Computed values

Formula; Space group; System; Theory; Remark; Result
cubic Si; Fd-3m, #227; Sb substituting for Si at the (111) coherent twin boundary, in the q = +1 charge state; r2SCAN (VASP); not checked against measurements; ΔE_seg (site adjacent to the fault plane, nearest position, negative = segregation favored) -0.050 eV
monoclinic HfO2; -; N–N defect pair (N_O–N_O), charge +1, spin 1/2, on the O site with 3 Hf at a mean 2.08 Å and the O site with 3 Hf at a mean 2.08 Å, about C1 symmetry, nucleus: Hf with 6 O at 2.04 to 2.26 Å and 1 N at 2.19 Å, 3.04 Å from the atom with the most spin; hybrid DFT (HSE06); -; "net unpaired spin inside the atomic Voronoi polyhedron 0.036 electrons; Ns↑ − Ns↓ in the atom's PAW sphere 0.002 electrons; p-orbital spin population in the atom's PAW sphere 0.004 electrons; d contribution to the site's PAW-sphere spin magnetisation 0.031 electrons"
AlH2 on Al/Ni-terminated NiAl(110); -; -; RPBE//rev-vdW-DF2; the same calculation in rev-vdW-DF2 missed its lab check; E_f relative to Al(s) and H2(g) -0.36 eV
pristine Pt(111); -; O atom (bonded to 3 Pt of the surface) of the adsorbed product of the step RuO4 → RuO3* + O*, surface coverage 0.94 nm⁻²; PBEsol ΔSCF on r2SCAN+rVV10 geometries; "its lab check passed, but had no case like this; the program warned about the relaxation's electronic state; the product may have lower forms"; O 1s core-level binding energy (CLBE, Fermi-level reference, aligned to one measured peak) 530.28 eV
Al/Sc-terminated Al3Sc(111) with one Al atom 2.5 Å below the surface replaced by Hf; -; -; rev-vdW-DF2; -; "perpendicular height of hafnium measured from the outermost atoms of the clean surface -2.41 Å; distance of Hf from the ideal lattice position 0.10 Å; closest hafnium–aluminum contact distance 2.87 Å; closest hafnium–scandium contact distance 2.95 Å; QTAIM charge of Hf 0.28 e; largest shift in a host atom's position 0.20 Å"
CCN(ads) → C2(ads) + N(ads) on RhAl(110) with mixed Al/Rh termination; -; -; RPBE//rev-vdW-DF2; not checked against measurements; reaction energy for separately adsorbed reactants and products 0.43 eV
a-InGaZnO4 model prepared by cooling at 3 K/ps; -; "O atom (neighbours Ga at 1.87 Å (which has 4 O), Ga at 1.95 Å (5 O), In at 2.14 Å (5 O); 2.82 Å from the defect) at an O vacancy (charge +1; the missing O was bonded to 2 In and 1 Zn; nearest metals In at 2.0 Å, In at 2.1 Å, Zn at 2.1 Å, Ga at 2.9 Å and Zn at 3.4 Å)"; HSE06 on r2SCAN geometries; "a learned potential made the glass; this form is never the stable one in HSE06"; "Ns↑ − Ns↓ in the atom's PAW sphere 0.010 electrons; p-orbital spin population in the atom's PAW sphere 0.071 electrons"
pristine Ru(0001); -; "surface Ru atom (bonded to 9 Ru, and to 2 C and Ru of the adsorbate; 0.2 Å above the adsorbate-free surface's top heavy atom) beside reacted RuCp2 (split into C10H9Ru (on Ru) and H (on Ru)), surface coverage 0.99 nm⁻²"; RPBE ΔSCF on r2SCAN+rVV10 geometries; "its lab check passed, but had no case like this; other products may be lower"; "Ru 3d5/2 core-level binding energy (CLBE, Fermi-level reference, aligned to one measured peak) 279.95 eV; Ru 3d5/2 CLS relative to the substrate component -0.05 eV"